First-principles data

GaAs, tungsten in an interstitial position, charge +3, spin 3/2, about Td symmetry, nucleus: As with 4 Ga at 2.44 to 2.45 Å, 8.52 Å from the atom with the most spin, mean of 12 alike | r²SCAN on HSE06 geometries | ⁷⁵As nuclear quadrupole coupling constant 8.90 MHz | Voronoi spin population of the atom 0.003 electrons